Simulation summary

r2SCAN + T-matrix and Boltzmann transport predicts that an As_Zn center in wurtzite zinc monoxide (P6_3mc, hexagonal) (charge +3, no free-carrier scattering, averaged over directions) (remark: this method missed its lab check on dopants that give free carriers; the defect's scattering is probably a little low) has a threshold defect concentration (10% decrease in lattice thermal conductivity κ_lat, 300 K) of 8e+18 cm^-3 and a threshold defect concentration (50% decrease in lattice thermal conductivity κ_lat, 300 K) of 1.3e+20 cm^-3.
r2SCAN gives nitrogen incorporated in place of oxygen in a low-density amorphous InGaZnO4 network (mass density 5.53 g/cm³) (charge -1, as a nitride ion, with N bonded to Ga at 1.88 Å, Zn at 1.89 Å, In at 2.19 Å, In at 2.23 Å) (remark: a learned potential made the glass) an ω_max of the defect (harmonic, host fixed) of 732 1/cm and a Bader charge q_Bader of that N of -1.58 e.
r2SCAN gives H interstitial in 1:2:1 (In:Ga:Zn) amorphous In-Ga-Zn oxide (171-atom sample no. 3, Fermi level at the conduction band minimum, against ½H2) (remark: a learned potential made the glass; not checked against measurements; includes a lasting rearrangement of the glass) a formation energy E_f at the most favorable site for OH with two neighboring trapped electrons at charge -1 of 0.66 eV.
harmonic transition-state theory on RPBE//rev-vdW-DF2 predicts that the elementary step acac* + CH3OH* -> Hacac* + CH3O* on the Mo(321) surface (Hacac: acetylacetone (enol), acac: acetylacetonate) has a base-10 logarithm of the per-site forward rate constant in s⁻¹ at 200 °C and unit coverages of 6.7, a base-10 logarithm of the per-site forward rate constant in s⁻¹ at 300 °C and unit coverages of 7.7, a base-10 logarithm of the per-site forward rate constant in s⁻¹ at 400 °C and unit coverages of 8.4 and a log₁₀(k_−1/s⁻¹), reverse step, per site with θ = 1 for each reacting adsorbate, T = 300 °C of 1.6.
harmonic transition-state theory on rev-vdW-DF2 predicts that the reaction SiH2Cl2* → SiH2Cl* + Cl* on Co/Si-terminated CoSi(100) precovered with 8.5 Cl per nm² (1.17 nm² cell) (remark: this method missed its lab check on clean surfaces' barriers; the layer rearranges into a higher form than its reference, and a lower one may exist) has a log10 of the reactive sticking probability at 300 °C, assuming no blocking by the layer of -26.1.
HSE06-D3(BJ)//r2SCAN+rVV10 with a ωB97M-V cluster correction gives the reaction SiH3Cl(g) → SiH2Cl* + H* (dissociative adsorption) at the two atoms of one dimer (bare Si and bare Si) on otherwise Cl-terminated Si(001)-(2×1) (2.36 nm² cell) (remark: r2SCAN+rVV10 missed its lab check on barriers) a forward barrier from the adsorbed state of 0.28 eV, a transition state energy ETS referenced to the non-interacting reactants of -0.41 eV and a reverse activation barrier Ea,r of 2.09 eV.
rev-vdW-DF2 gives CH4 adsorbed on Si-terminated Mo3Si(110) an internal C-H bond length of the adsorbate of 1.10 angstrom.
r2SCAN+rVV10 predicts that the reaction iPrOH → C3H7O* + H* (by C-H scission, on the surface's metal atoms; iPrOH = isopropanol) on clean (100) surface of TiN (1.16 nm² cell) has a Bader partial charge on the reacting Ti atom in the transition-state structure of 1.84 e, a Bader partial charge on the reacting C atom in the transition-state structure of -0.24 e and a Bader partial charge on the reacting H atom in the transition-state structure of -0.21 e.
PBEsol gives the band of the O-H stretch of hydrogen-bonded OH bonded to Si (the lower in wavenumber of 2 such; one mode per cell) at the reacting site after the step O-H* + HfCp(NMe2)3 → O-Hf(C5H5)(NMe2)2* + HNMe2 on alpha-cristobalite SiO2 (101) surface carrying 4.9 × 10¹⁴ single silanols/cm² (1.6 nm² cell) (remark: not checked against measurements; the product may have lower forms; rough, from few k-points) an IR intensity per cell summed over both in-plane directions of 1600 km/mol.
LAK on r2SCAN geometries gives an O atom (neighbours Ga at 1.89 Å (which has 4 O), In at 2.04 Å (5 O), In at 2.06 Å (3 O); 2.52 Å from the defect) at an O vacancy holding one H (charge 0; as H on metal; the missing O was bonded to 4 In; nearest metals In at 2.1 Å, In at 2.1 Å, In at 2.6 Å, In at 2.6 Å and In at 2.9 Å) in amorphous In-Ga-Zn oxide (In:Ga:Zn = 3:1:1) (remark: not checked against measurements; a learned potential made the glass; it may ionize in a larger cell; this form is never the stable one in HSE06) an isotropic component of the ¹⁷O hyperfine tensor of -40.6 MHz, a principal value of A(¹⁷O) with the smallest magnitude of -28.7 MHz, a principal ¹⁷O HFCC (middle in magnitude) of -28.8 MHz and a ¹⁷O HFC tensor principal value of greatest magnitude of -64.2 MHz.
HSE06 predicts that substitutional N on the O site in amorphous In-Zn-O (In:Zn = 1:3) (at an O site originally bonded to Zn at 1.99 Å, Zn at 2.02 Å, In at 2.13 Å, In at 2.30 Å, Fermi level at the conduction band minimum, against ½N2 and ½O2) (remark: a learned potential made the glass; not checked against measurements, and a related check on crystals missed; a single hole may be bound too weakly; one site in one model) has a formation energy in charge state 0 of 4.85 eV.
r2SCAN + spin-orbit coupling + Boltzmann transport with a constant mean free path predicts that Zr3Cu4Si2 (P-62m, hexagonal) (r2SCAN structure) (remark: not checked against measurements) has a Δρ⊥/ρ0 (orbital, averaged over three axes, Bλ = 100 T·nm) of 2.4 %, a Δρ⊥/ρ0 (orbital, averaged over three axes, Bλ = 1000 T·nm) of 75 %, a longitudinal orbital magnetoresistance Δρ/ρ at Bℓ = 100 T nm, averaged over three axes of 0.90 % and a longitudinal orbital magnetoresistance Δρ/ρ at Bℓ = 1000 T nm, averaged over three axes of 14 %.